Calculated properties

Calculations on amorphous As24Ge11.5Se38.1S26.4 with DFT-HSE06 (remark: a learned potential made the glass) yield a calculated energy gap excluding band tails of 2.53 eV.
Calculations on glassy germanium-silicon-sulfur (40 at.% Ge, 15 at.% Si and 45 at.% S) with r2SCAN+D3 (remark: a learned potential made the glass) yield a calculated energy gap excluding band tails of 1.67 eV.